First-principles data

indium phosphide [F-43m], Cu substituting for In at the In-core Lomer edge dislocation, Burgers vector 1/2⟨110⟩, line along ⟨110⟩, glide plane (001), core structure: 5/7 ring, one defect per 16.7 Å of line / r²SCAN (remark: the crystal between the cell's cores is strongly sheared) / nearest-neighbor distance of Cu at the dislocation core, charge state +1: 2.20 Å / Löwdin charge on Cu at the dislocation core in charge state +1: 0.78 e / Hirshfeld μ(Cu), core site, charge state +1: 0.25 Bohr magnetons / distance from the dislocation core center to the most stable site, q = +1: 3.1 Å / excess Voronoi cell volume in the defect-free core at its preferred segregation site (charge state +1): 5.7 %